Simulation summary

With r2SCAN meta-GGA, we obtain for Ga3As2Sb in P3m1, No. 156 an E_f of -0.3 eV per atom.

With DFT (PBE), we obtain for NaLaPb2O6 in I-42m (on the lattice of NaLaSn2O6) an avg. NN distance rNN of 2.167 Å and an average distance from the Pb site to its 6 nearest neighbors of 2.102 Å.

Calculations on MoWO6 in Cmcm, No. 63 (ordered, space group Cmcm, 67% unlike pairs) with revPBE (remark: doubtful: it includes the strain energy of another functional's geometry) yield a ΔE relative to the Pmm2 configuration of 2.295 meV per atom.

Calculations on NbTiO4 in Pmn21, No. 31 with SCAN yield a computed band gap of 0.0 eV.

Calculations on 27R-SiC (under biaxial strain of -2.4% in the (0001) plane) with DFT (PBEsol) yield an a of 3.006 Å, a unit-cell parameter c of 68.40 Å, a density of 3.358 g/cm^3, an avg. NN distance rNN of 1.853 Å, a min. C–1NN distance of 1.852 Å and a d_max from C to its first coordination shell of 1.887 Å. In experiments on unstrained SiC (27R, R3m), a = 3.08, c = 68 Å and the density is 3.21 g/cm³.

Calculations on TiZrBa2O6 in P4/mmm, No. 123 (under biaxial strain of +3% in the (100) plane) with revTPSS yield a CBM effective mass of 0.62 m_e.

With HSEsol, we obtain for InGa2AlSb4 in P1 (P1 order with 80% unlike pairs) (remark: doubtful: it includes the strain energy of another functional's geometry) a ΔE relative to the Cm configuration of -2.038 meV per atom.

With DFT (PBEsol), we obtain for VLaLiAs2 in Pmmm, No. 47 (ε_biax = +3.6% in the (100) plane, all other strains zero) an avg. NN distance rNN of 2.717 Å, a min. As–1NN distance of 2.559 Å and a d_max from As to its first coordination shell of 3.261 Å.